Simulation summary

formula; symmetry; method; result
Mn3Sb4(N2H4)2(OH)2S8; P-1; r2SCAN+rVV10; maximum sphere-projected spin moment 4.13 μ_B
MgNi2Pt9; P4/mmm, tetragonal; DFT-r2SCAN; maximum sphere-projected spin moment 1.03 μ_B
Ti7Bi3; C2/m, monoclinic; DFT-r2SCAN; maximum sphere-projected spin moment 0.92 μ_B
Cs2CoPdO4; C2/m; r2SCAN+U+rVV10; maximum sphere-projected spin moment 1.97 μ_B
Y8NiAg2; C2/m, monoclinic; DFT-r2SCAN; maximum sphere-projected spin moment 0.55 μ_B
Na2TcF7; C2/c, monoclinic; DFT-r2SCAN; maximum sphere-projected spin moment 1.15 μ_B
VMnAl; P3m1; DFT-r2SCAN; maximum sphere-projected spin moment 2.89 μ_B
LiCrW2O8; C2/c, monoclinic; r2SCAN+U; maximum sphere-projected spin moment 2.40 μ_B
Ba2GaGe; P21/m; DFT-r2SCAN; maximum sphere-projected spin moment 0.12 μ_B
U5Mo10B24; Pmmn, orthorhombic; DFT-r2SCAN; "maximum sphere-projected spin moment 1.61 μ_B; total energy of the lowest non-AM ordering minus that of the lowest AM ordering -20 meV per magnetic atom"
SrMn2Ge2; I4/mmm, tetragonal; DFT-r2SCAN; maximum sphere-projected spin moment 3.80 μ_B
CaWSbO6; C2/c; r2SCAN+U; maximum sphere-projected spin moment 0.43 μ_B
CrFe2As6; P2/m, monoclinic; DFT-r2SCAN; maximum sphere-projected spin moment 2.48 μ_B
Ba2Cu(AsO4)2; C2/m, monoclinic; r2SCAN+U; maximum sphere-projected spin moment 0.71 μ_B
Tl2RuF6; C2/m, monoclinic; DFT-r2SCAN; maximum sphere-projected spin moment 1.15 μ_B
PbMnVCl6; P-31c, trigonal; r2SCAN+U+rVV10; maximum sphere-projected spin moment 4.49 μ_B
Eu2Rh3Ga9; Cmcm; DFT-r2SCAN; "maximum sphere-projected spin moment 6.71 μ_B; total energy of the lowest non-AM ordering minus that of the lowest AM ordering 0.0 meV per magnetic atom"
BaCeCuSe3; Cmcm, orthorhombic; r2SCAN+rVV10; "maximum sphere-projected spin moment 1.01 μ_B; total energy of the lowest non-AM ordering minus that of the lowest AM ordering -0.9 meV per magnetic atom"
K2Co3Se4; Fmmm; DFT-r2SCAN; maximum sphere-projected spin moment 1.03 μ_B
Cu2CoCl4; I-42m, tetragonal; r2SCAN+U; maximum sphere-projected spin moment 2.54 μ_B
Lu2CoGa3; P-3m1, trigonal; DFT-r2SCAN; "maximum sphere-projected spin moment 1.63 μ_B; total energy of the lowest non-AM ordering minus that of the lowest AM ordering -171 meV per magnetic atom"
La2Mn2Ge2N; C2/m, monoclinic; DFT-r2SCAN; maximum sphere-projected spin moment 3.10 μ_B
CrIr2Pd; R-3m, rhombohedral; DFT-r2SCAN; maximum sphere-projected spin moment 2.35 μ_B
MnPd2F8; C2/c, monoclinic; r2SCAN+U; maximum sphere-projected spin moment 3.28 μ_B
NaMoF4; P21/c, monoclinic; r2SCAN+U; "maximum sphere-projected spin moment 1.68 μ_B; total energy of the lowest non-AM ordering minus that of the lowest AM ordering -0.9 meV per magnetic atom"
ScFe2Ga2C; P4/mmm; DFT-r2SCAN; "maximum sphere-projected spin moment 1.95 μ_B; total energy of the lowest non-AM ordering minus that of the lowest AM ordering -39 meV per magnetic atom"
Ba4ZnIr3O12; R-3m, rhombohedral; DFT-r2SCAN; maximum sphere-projected spin moment 0.66 μ_B
V2Au; C2/m, monoclinic; DFT-r2SCAN; maximum sphere-projected spin moment 1.35 μ_B
La12Fe6Sn; Im-3, cubic; DFT-r2SCAN; maximum sphere-projected spin moment 2.34 μ_B
Hf4Fe3Ru; P4/mmm; DFT-r2SCAN; maximum sphere-projected spin moment 1.16 μ_B
Mn3Rh4Zn; Pmmm; DFT-r2SCAN; maximum sphere-projected spin moment 3.77 μ_B
Ti3VMo; P21/m, monoclinic; DFT-r2SCAN; maximum sphere-projected spin moment 1.64 μ_B